DFT results

## Cu2.25Ag0.75AsS4 (Pmn2_1, No. 31), random alloy
DFT-HSE06 results
theoretical band gap bowing parameter: 0.62 eV

## PbSe0.889S0.111 (Fm-3m), random alloy
DFT-HSE06 results
theoretical band gap bowing parameter: 0.00 eV

## Lu0.5Ho1.5Ge2O7 (P4_12_12, No. 92), random alloy
DFT-HSE06 results
remark: 4f levels left out
theoretical band gap bowing parameter: 0.02 eV

## Cu0.75Ag2.25AsS4 (Pmn2_1, No. 31), random alloy
DFT-HSE06 results
theoretical band gap bowing parameter: 0.40 eV

## Bi2Te2Se0.4S0.6 (R-3m), random alloy
DFT-HSE06 results
theoretical band gap bowing parameter: 0.08 eV

## Cu2ZnGe0.125Sn0.875S4 (I-42m), random alloy
DFT-HSE06 results
theoretical band gap bowing parameter: 0.08 eV

## CdGe0.25Si0.75As2 (I-42d), random alloy
DFT-HSE06 results
theoretical band gap bowing parameter: 0.18 eV

## Cu2ZnGeS1.5Se2.5 (I-42m, No. 121), random alloy
DFT-HSE06 results
theoretical band gap bowing parameter: 0.15 eV

## Cd0.125Mg0.875GeAs2 (I-42d), random alloy
DFT-HSE06 results
theoretical band gap bowing parameter: 0.18 eV

## Ag0.2Cu1.8ZnSnS4 (I-42m), random alloy
DFT-HSE06 results
theoretical band gap bowing parameter: 0.40 eV

## PbTe0.629Se0.371 (Fm-3m, No. 225), random alloy
DFT-HSE06 results
theoretical band gap bowing parameter: 0.21 eV

## PbTe0.886Se0.114 (Fm-3m), random alloy
DFT-HSE06 results
theoretical band gap bowing parameter: 0.29 eV

## CdGe0.125Si0.875As2 (I-42d, No. 122), random alloy
DFT-HSE06 results
theoretical band gap bowing parameter: 0.27 eV

## AgInTe0.5Se1.5 (I-42d), random alloy
DFT-HSE06 results
theoretical band gap bowing parameter: 0.28 eV

## Bi0.733Sb1.267Te3 (R-3m, No. 166), random alloy
DFT-HSE06 results
theoretical band gap bowing parameter: 0.11 eV

## AgInTe0.75Se1.25 (I-42d), random alloy
DFT-HSE06 results
theoretical band gap bowing parameter: 0.29 eV